{"formula": "monoclinic MgPdAg", "sg": "Cm", "xc": "r2SCAN meta-GGA", "nearest neighbours (Mg–Pd) [Å]": 2.75, "nearest neighbours (Mg–Ag) [Å]": 2.77, "nearest neighbours (Ag–Ag) [Å]": 2.78}
{"formula": "C16H26N2O7", "sg": "P1", "xc": "r²SCAN+rVV10", "nearest neighbours (H–O) [Å]": 0.97, "nearest neighbours (H–N) [Å]": 1.03, "nearest neighbours (C–H) [Å]": 1.08, "nearest neighbours (C–O) [Å]": 1.22, "nearest neighbours (C–N) [Å]": 1.34}
{"formula": "monoclinic CuS2Cl", "sg": "P21/c", "xc": "r²SCAN+rVV10", "nearest neighbours (S–S) [Å]": 1.95, "nearest neighbours (Cu–S) [Å]": 2.22, "nearest neighbours (Cu–Cl) [Å]": 2.27}
{"formula": "hexagonal RhPdSn", "sg": "P63/mmc", "xc": "r2SCAN meta-GGA", "nearest neighbours (Rh–Sn) [Å]": 2.59, "nearest neighbours (Pd–Pd) [Å]": 2.80}
{"formula": "cubic Fr2TlYbF6", "sg": "Fm-3m", "xc": "r2SCAN meta-GGA", "nearest neighbours (Yb–F) [Å]": 2.14, "nearest neighbours (Tl–F) [Å]": 2.68, "nearest neighbours (Fr–F) [Å]": 3.42}
{"formula": "tetragonal Ti3CoIr2", "sg": "P4/mmm", "xc": "r2SCAN meta-GGA", "nearest neighbours (Ti–Co) [Å]": 2.59, "nearest neighbours (Ti–Ir) [Å]": 2.66}
{"formula": "trigonal La2Ga6Al", "sg": "P-3m1", "xc": "r2SCAN meta-GGA", "nearest neighbours (Ga–Ga) [Å]": 2.64, "nearest neighbours (Ga–Al) [Å]": 2.69, "nearest neighbours (La–Ga) [Å]": 3.23}
{"formula": "trigonal LiTl2RhCl6", "sg": "P-3m1", "xc": "r²SCAN+rVV10", "nearest neighbours (Rh–Cl) [Å]": 2.35, "nearest neighbours (Li–Cl) [Å]": 2.49, "nearest neighbours (Tl–Cl) [Å]": 3.31}
{"formula": "trigonal Cs3ScV2O8", "sg": "P-3m1", "xc": "r2SCAN meta-GGA", "nearest neighbours (V–O) [Å]": 1.66, "nearest neighbours (Sc–O) [Å]": 2.13, "nearest neighbours (Cs–O) [Å]": 2.94}
{"formula": "orthorhombic SrLu2Se4", "sg": "Pnma", "xc": "r²SCAN+rVV10", "nearest neighbours (Lu–Se) [Å]": 2.75, "nearest neighbours (Sr–Se) [Å]": 3.17}
{"formula": "monoclinic Bi4O5I2", "sg": "P21", "xc": "r2SCAN meta-GGA", "nearest neighbours (Bi–O) [Å]": 2.08, "nearest neighbours (Bi–I) [Å]": 3.28}
{"formula": "Mg2AuIn", "sg": "P4/mmm", "xc": "r2SCAN meta-GGA", "nearest neighbours (Mg–Au) [Å]": 2.81, "nearest neighbours (Mg–In) [Å]": 3.16}
{"formula": "monoclinic C12H10CrO6", "sg": "P21", "xc": "r²SCAN+rVV10", "nearest neighbours (H–C) [Å]": 1.08, "nearest neighbours (C–O) [Å]": 1.16, "nearest neighbours (C–C) [Å]": 1.40, "nearest neighbours (Cr–C) [Å]": 1.82}
{"formula": "monoclinic CaHClF2", "sg": "P21/m", "xc": "r2SCAN meta-GGA", "nearest neighbours (H–F) [Å]": 1.01, "nearest neighbours (Ca–F) [Å]": 2.36, "nearest neighbours (Ca–Cl) [Å]": 2.80}
{"formula": "orthorhombic Sc2RhCuGa4", "sg": "Amm2", "xc": "r2SCAN meta-GGA", "nearest neighbours (Cu–Ga) [Å]": 2.49, "nearest neighbours (Rh–Ga) [Å]": 2.53, "nearest neighbours (Sc–Rh) [Å]": 2.75, "nearest neighbours (Sc–Cu) [Å]": 2.77}
{"formula": "orthorhombic MoCr3B4", "sg": "Imm2", "xc": "r2SCAN meta-GGA", "nearest neighbours (B–B) [Å]": 1.80, "nearest neighbours (Cr–B) [Å]": 2.18, "nearest neighbours (Mo–B) [Å]": 2.25}
{"formula": "LaHgSi", "sg": "Cmcm", "xc": "r2SCAN meta-GGA", "nearest neighbours (Si–Si) [Å]": 2.39, "nearest neighbours (Hg–Si) [Å]": 2.96, "nearest neighbours (La–Si) [Å]": 3.15}
{"formula": "inverse spinel CuCo2O4", "sg": "Imma", "xc": "r²SCAN+U", "nearest neighbours (Co–O) [Å]": 1.91, "nearest neighbours (Cu–O) [Å]": 1.97}
{"formula": "monoclinic La4SnTe2Se", "sg": "P2/m", "xc": "r²SCAN+rVV10", "nearest neighbours (La–Se) [Å]": 3.12, "nearest neighbours (La–Sn) [Å]": 3.15, "nearest neighbours (La–Te) [Å]": 3.25}
{"formula": "Ti2Nb", "sg": "I4/mmm", "xc": "r2SCAN meta-GGA", "nearest neighbours (Ti–Nb) [Å]": 2.82}
{"formula": "monoclinic Tl3PmDy2Se6", "sg": "C2/m", "xc": "r²SCAN+rVV10", "nearest neighbours (Dy–Se) [Å]": 2.86, "nearest neighbours (Pm–Se) [Å]": 2.93, "nearest neighbours (Tl–Se) [Å]": 3.26}
{"formula": "tetragonal Sr2HfNbO6", "sg": "P4/mmm", "xc": "r2SCAN meta-GGA", "nearest neighbours (Nb–O) [Å]": 2.02, "nearest neighbours (Hf–O) [Å]": 2.04, "nearest neighbours (Sr–O) [Å]": 2.87}
{"formula": "K2Ag2PaSe4", "sg": "C2/m", "xc": "r²SCAN+rVV10", "nearest neighbours (Ag–Se) [Å]": 2.64, "nearest neighbours (Pa–Se) [Å]": 2.88, "nearest neighbours (K–Se) [Å]": 3.32}
{"formula": "orthorhombic CsVO2(NO3)2", "sg": "P212121", "xc": "r2SCAN meta-GGA", "nearest neighbours (N–O) [Å]": 1.22, "nearest neighbours (V–O) [Å]": 1.57, "nearest neighbours (Cs–O) [Å]": 3.08}
{"formula": "trigonal Cs3Na2PuCl9", "sg": "P-3m1", "xc": "r²SCAN+U", "nearest neighbours (Pu–Cl) [Å]": 2.60, "nearest neighbours (Na–Cl) [Å]": 2.63, "nearest neighbours (Cs–Cl) [Å]": 3.46}
{"formula": "rhombohedral Cs6OBr3", "sg": "R-3c", "xc": "r²SCAN+rVV10", "nearest neighbours (Cs–O) [Å]": 2.86, "nearest neighbours (Cs–Br) [Å]": 3.64}
{"formula": "tetragonal K2CaSnS4", "sg": "I-42m", "xc": "r²SCAN+rVV10", "nearest neighbours (Sn–S) [Å]": 2.42, "nearest neighbours (Ca–S) [Å]": 2.76, "nearest neighbours (K–S) [Å]": 3.19}
{"formula": "Na2PdIn8", "sg": "P4/mmm", "xc": "r2SCAN meta-GGA", "nearest neighbours (Pd–In) [Å]": 2.79, "nearest neighbours (In–In) [Å]": 3.07, "nearest neighbours (Na–In) [Å]": 3.24}
{"formula": "hexagonal MoPd5", "sg": "P-62m", "xc": "r2SCAN meta-GGA", "nearest neighbours (Pd–Pd) [Å]": 2.72, "nearest neighbours (Mo–Pd) [Å]": 2.73}
{"formula": "cubic ScTaFe4", "sg": "F-43m", "xc": "r2SCAN meta-GGA", "nearest neighbours (Fe–Fe) [Å]": 2.45, "nearest neighbours (Sc–Fe) [Å]": 2.88, "nearest neighbours (Ta–Fe) [Å]": 2.88}
{"formula": "orthorhombic HfNi6Al6", "sg": "Immm", "xc": "r2SCAN meta-GGA", "nearest neighbours (Ni–Al) [Å]": 2.43, "nearest neighbours (Ni–Ni) [Å]": 2.43, "nearest neighbours (Hf–Al) [Å]": 2.76}
{"formula": "orthorhombic Ca4AuGe3", "sg": "Pmm2", "xc": "r2SCAN meta-GGA", "nearest neighbours (Ge–Ge) [Å]": 2.57, "nearest neighbours (Au–Ge) [Å]": 2.69, "nearest neighbours (Ca–Ge) [Å]": 3.08, "nearest neighbours (Ca–Au) [Å]": 3.09}